First-principles data

Formula & Symmetry & Case & Functional & Remark & Result & experimental value \\
\hline
Ge$_{4}$S$_{2}$SeTe & Cm & - & RPBE & doubtful: it relaxed to a cell whose proportions differ from the given one's by over 8% & computed electronic band gap 0.5 eV & - \\
lithium nitride (Li$_{3}$N) & P6/mmm & (0001) in-plane biaxial strain of +2% & HSE06 & - & computed E$_{g}$ (direct) 2.133 eV & - \\
Sc2GaAlO6 & R3 & - & PBE & - & c$_{33}$ 246.0 GPa; c$_{44}$ 76.86 GPa; ν$_{VRH}$ 0.296; longitudinal sound velocity v$_{l}$ (polycrystalline) 7.989 km/s; S-wave velocity of the polycrystalline material 4.300 km/s; Debye temperature from elastic constants 652.4 K & - \\
GeAsO3 & Fm-3m & - & SevenNet-l3i5 (machine-learned potential) & - & frequency of the lowest Γ-point optical mode (negative values denote imaginary frequencies) -279.8 1/cm & - \\
hcp copper & - & (11$\bar{2}$0) in-plane biaxial strain of -1.2% & ADP (force field) & without LO-TO splitting & highest phonon wavenumber at q = 0 (without LO–TO splitting) 276 1/cm & - \\
rock-salt LiCl & Fm-3m & - & PBEsol & - & computed E$_{g}$ (direct) 6.078 eV & band gap 9.4 eV (rock salt, mostly low-temperature values) \\
Sc$_{2}$Ru$_{3}$Co$_{3}$C$_{2}$ & P$\bar{4}$m2 & - & revPBE & - & heat of formation -0.3 eV/atom & - \\
SnSi$_{2}$CGe$_{2}$ & P3m1 & (0001) in-plane biaxial strain of -2% & PBEsol & - & ΔE vs. the undeformed cell 10.82 meV per atom; mean in-plane stress σ$_{∥}$ (positive = tensile) -4.620 GPa & - \\